Calculated properties

crystal & space group & case & theory & remark & result \\
\hline
SiOCH model surface of methylated a-SiO$_2$ (2.8 Si-CH$_3$/nm², 1.4 OH/nm²) & - & reaction O-H* + TiBr4 → O-TiBr3* + HBr, lateral cell area 1.45 nm², under 10 Pa of gas & transition-state theory on optB88-vdW//r²SCAN+rVV10 & r2SCAN+rVV10 missed its lab check on sticking probabilities; one patch of a glass that a learned potential made; the slab may have a lower form & log10 of the net rate per site in s⁻¹, ignoring competing reactions (150 °C) 1.9; log10 of the net rate per site in s⁻¹, ignoring competing reactions (250 °C) 1.4; log10 of the net rate per site in s⁻¹, ignoring competing reactions (350 °C) 1.0; log10 of the net rate per site in s⁻¹, ignoring competing reactions (450 °C) 0.8 \\
low-density non-crystalline InGaZnO$_4$ (mass density 4.75 g/cm³) & - & In atom (neighbours O at 2.12, 2.15, 2.19 and 2.21 Å; H at 1.80 Å; nearest metal Ga at 3.31 Å; 1.8 Å from the defect) at an O vacancy holding one H (charge +1; as H on metal; the missing O was bonded to 1 In and 2 Ga; nearest metals In at 2.0 Å, Ga at 2.7 Å, Ga at 2.9 Å, Zn at 3.2 Å and Zn at 3.3 Å) & HSE06 on r²SCAN geometries & such values missed their lab check, which had only other elements; a learned potential made the glass; includes a lasting rearrangement of the glass & quadrupole coupling C_Q of ¹¹⁵In 302 MHz; field-gradient asymmetry η 0.84 \\
bare Ru(0001) & - & reaction acetone → C3H5O* + H* (by C-H scission), 1.01 nm² cell & r²SCAN+rVV10 & not checked against measurements & reaction energy (from the separated reactants to the adsorbed products, with the surface annealed) -1.96 eV \\
amorphous HfO$_2$ with 6.7 OH groups/nm² & - & surface Hf atom (bonded to 6 O, and to O of the adsorbate; 3.2 Å below the adsorbate-free surface's top heavy atom) beside intact adsorbed SiMe3(OMe), coverage 0.84 × 10¹⁴ cm⁻² & r²SCAN on r²SCAN+rVV10 geometries & one small patch, and a learned potential made the glass & Bader charge of Hf (ground state) 2.64 e; Bader charge of Hf (with the core hole, counting its charge) 2.79 e \\
silicon & Fd$\bar{3}$m & under uniaxial tension along [211], all other stress components relaxed & DFT-r2SCAN & - & true tensile stress (at 1% tensile strain) 1.73 GPa; true tensile stress (at 2.5% tensile strain) 4.28 GPa; true tensile stress (at 5% tensile strain) 8.26 GPa; true tensile stress (at 7.5% tensile strain) 12.0 GPa; true tensile stress (at 10% tensile strain) 15.2 GPa; true tensile stress (at 12.5% tensile strain) 18.0 GPa \\